Computed values

When the (110) surface of LuReN3 (Pnma) is calculated with r2SCAN meta-GGA, the work function is 5.19 eV.
When In2S3 (R3m) is calculated with r²SCAN+rVV10, the density is 4.52 g/cm³ and the cohesive energy is 3.65 eV/atom. In experiments on In2S3 (I41/amd), the density is 4.63 g/cm³ and the cohesive energy is 3.45 eV per atom (heats of formation).